First-principles data

| Formula | System | Method | Remark | Neutral SiF removal energy at frozen geometry [eV] |
|---|---|---|---|---|
| slab of Si(100)-(2×1) with each dimer atom capped by one H and 3.4 caps per nm² subsequently exchanged for F | recoil ejection of SiF from the surface, kick along the outward normal to the group SiF as a whole, which has 3 Si-Si bonds to the surface and whose Si lies 1.51 Å below the highest atom, 1.18 nm² cell at 0 K | DFT-r2SCAN | this method missed its lab check on differences between elements' cohesive energies | 6.40 |